r²SCAN run on (010)-oriented Al4CO4 surface [Cmc21], outermost layer O (out of CO), subsurface C (out of CO) and 2 Al, from the bulk band edges finished: valence band maximum below the vacuum level = 7.48 eV
HSE06 run on (10-1)-oriented double perovskite Bi2NiMnO6 surface [P21/c], outermost layer a half layer of O, subsurface a half layer of O, O, Bi2NiMn, O, 2 O, 2 O and O, from the bulk band edges finished: valence band maximum below the vacuum level = 5.72 eV